Computed values

PET-OMAD-S (machine-learned potential) run on Mg2PbSnS4 (Cmmm) finished: bulk modulus B0 = 63 GPa
RPBE run on Al2HfO6Sr (R32) finished: atomic volume = 10.7 Å^3/atom
PBE run on CaNi4Sn2 (I4/mcm) finished: unit-cell edge length a = 7.688 angstrom, c-axis lattice parameter = 7.876 angstrom
r²SCAN run on HgMnS2 (P3m1), lattice fixed to that of HgZnS2 finished: net magnetization = 1.25 Bohr magnetons per atom
PBE+U run on Cr3F12Sb (Im-3m) finished: net magnetization = 0.19 Bohr magnetons per atom
PBEsol run on Ni3Fe4 (C2/m) finished: E_f = 0.12 eV/atom
PBE run on ordered Ge0.5Si0.5O2 (I-4) finished: conduction-band effective mass = 1.31 m_0
PBE+U run on MgCoF4 (Cmmm) finished: net magnetization = 0.50 Bohr magnetons per atom